Compound & Symmetry & Method & Result \\
\hline
K2MnVCl6 & P21/c & r2SCAN+U & volume per atom 24.4 Å^3/atom \\
MgMnRh2 & P4/mmm & r2SCAN & Fermi-level DOS projected onto Mn 3d orbitals (per eV per Mn atom) 0.36; Fermi-level DOS projected onto Rh 4d orbitals (per eV per Rh atom) 0.70 \\
triclinic C$_{4}$H$_{12}$CaO$_{10}$ & P$\bar{1}$ & r2SCAN + spin-orbit coupling & spin-splitting energy ΔE (VB) 0.00 meV; α (VB spin splitting) 0.00 eV Å; conduction-band spin splitting Δ$_{c}$ 0.00 meV; coefficient α of the linear-in-k spin splitting in the conduction band 0.00 eV Å \\
cubic Al$_{2}$Co & Fd$\bar{3}$m & r2SCAN & 400–700 nm absorption cross section per volume of a sphere in water in the small-particle limit 14 μm²/μm³; 700–1350 nm absorption cross section per volume of a sphere in water in the small-particle limit 4.1 μm²/μm³ \\
C22H26F4I2N4O2 & P-1 & r2SCAN+rVV10 & principal EFG component V$_{zz}$ at the O site -14.7 ×10²¹ V/m²; oxygen electric field gradient (EFG) asymmetry parameter 0.38; modulus of the oxygen nuclear quadrupole coupling e²Qq/h 9.12 MHz; highest O NQR frequency 2.66 MHz; principal EFG component V$_{zz}$ at the I site 121 ×10²¹ V/m²; iodine electric field gradient (EFG) asymmetry parameter 0.01 \\
orthorhombic AlPt$_{3}$Mg$_{3}$ & Cmmm & r2SCAN & principal EFG component V$_{zz}$ at the Al site 1.45 ×10²¹ V/m²; aluminum electric field gradient (EFG) asymmetry parameter 0.65; modulus of the aluminum nuclear quadrupole coupling e²Qq/h 5.14 MHz; highest Al NQR frequency 1.44 MHz \\
Sc2CoPdC & P4/mmm & r2SCAN & logarithmic derivative of the magnetic moment with respect to volume 2.72; bulk modulus B 135 GPa \\
triclinic C$_{12}$H$_{13}$F$_{3}$N$_{2}$O$_{5}$ & P1 & r2SCAN+rVV10 & energy above the convex hull 242 meV/atom; E$_{coh}$ 4.83 eV atom⁻¹; theoretical density 1.70 g cm⁻³ \\
YMnW2O8 & P-1 & r2SCAN+U & band gap pressure coefficient -17.8 meV/GPa; calculated V(dE_g/dV) 2.37 eV; calculated rate of change of the minimum vertical gap with the natural logarithm of volume 2.40 eV; logarithmic derivative of the magnetic moment with respect to volume 0.10; bulk modulus B 134 GPa \\
V7S8 & P-1 & r2SCAN & g(E$_{F}$) 0.075 per eV per atom \\
tetragonal ZnPd$_{5}$Mg$_{2}$Si$_{2}$ & P4/mbm & r2SCAN & minimum palladium–silicon bond distance d$_{min}$ 2.39 Å; minimum palladium–zinc bond distance d$_{min}$ 2.66 Å; minimum magnesium–silicon bond distance d$_{min}$ 2.70 Å \\
orthorhombic SnIn$_{3}$Ca & Cmcm & r2SCAN & unscreened free-electron (Drude) plasma energy 4.63 eV; smallest principal value of unscreened ħω_p 3.17 eV; lowest bulk plasmon energy 11.61 eV; negative of the ratio of the real to the imaginary part of the permittivity at 633 nm 0.39; total solar absorptance of an opaque surface 28 %; T$_{vis}$ of a 10 nm film 14 % \\
tetragonal InCu$_{2}$Ti$_{2}$ & P4/mbm & r2SCAN & unscreened plasma frequency 2.22 eV; root-mean-square Fermi velocity 3.51 ×10⁵ m/s; ρλ 36.1 ×10⁻¹⁶ Ω m²; lowest plasma frequency ω$_{p}$ 1.11 eV; max. plasma freq. 3.50 eV; resistivity × MFP along the best axis 14.9 ×10⁻¹⁶ Ω m² \\
tetragonal InCuY$_{2}$ & P4/mmm & r2SCAN & principal EFG component V$_{zz}$ at the In site -8.64 ×10²¹ V/m²; indium electric field gradient (EFG) asymmetry parameter 0.00; modulus of the indium nuclear quadrupole coupling e²Qq/h 161 MHz; highest In NQR frequency 26.9 MHz \\
monoclinic PuCa$_{3}$N$_{4}$ & C2/m & r2SCAN & unsigned on-site spin magnetic moment (N, w/ SOC) 0.09 μ_B; spin contribution to the total magnetic moment with SOC 0.91 μB per formula unit \\
rhombohedral Mg$_{3}$CaBa$_{2}$F$_{12}$ & R$\bar{3}$m & r2SCAN & band gap pressure coefficient 84.3 meV/GPa; calculated V(dE_g/dV) -5.86 eV; calculated rate of change of the minimum vertical gap with the natural logarithm of volume -5.53 eV; bulk modulus B 69.4 GPa \\